DFT results

At the DFT-LDA level, Ga5Al3Te3Se5 in P3m1 (under 0.5 GPa) shows a theoretical smallest direct gap of 0.571 eV.

According to revPBE0, Tl3SeO3F3 in R3m has a theoretical smallest direct gap of 3.917 eV and a median energy of the optical transitions of 8.832 eV.

At the HISS level, SrTiNiAs2 (strontium titanium nickel arsenide) in I-4m2 (remark: doubtful) shows a theoretical smallest direct gap of 0.758 eV.

According to mBEEF, Zn7STe6 in I-4m2 has a theoretical smallest direct gap of 1.671 eV.

According to LMBJ, Sr3WO6 (strontium tungsten oxide) in C2/m has a theoretical smallest direct gap of 4.537 eV.

At the HSE06+D3(BJ) level, C2N2S2Se in Pnma (+3.6% (001) biaxial strain, out-of-plane dimension fixed) shows a theoretical smallest direct gap of 3.521 eV.

At the GW (G0W0@PBE) level, GaN (gallium nitride) in P6_3/mmc shows a theoretical smallest direct gap of 2.862 eV. In experiments on GaN (P63mc), the band gap is 3.39 eV (300 K).

At the HISS level, C16H22N2O4S in P1 shows a theoretical smallest direct gap of 2.914 eV and a hole mass (harmonic mean over directions) of 1.960 m_e.

According to HSE06+D3(BJ), C10H8Br2Cl2N2Pt in P-1 has a theoretical smallest direct gap of 3.371 eV.

At the HSE06+D3(BJ) level, C2H2Cl4 in P2_1/c (under 0.5 GPa) shows a theoretical smallest direct gap of 6.688 eV.

According to evGW0@r2SCAN, Ca4N2HCl in R-3m has a theoretical smallest direct gap of 3.563 eV.

At the DFT (PBEsol) level, Al7P5Sb2 in R3m (remark: doubtful: the gap is so narrow that the bands may be crossed or inverted) shows a theoretical smallest direct gap of 0.620 eV.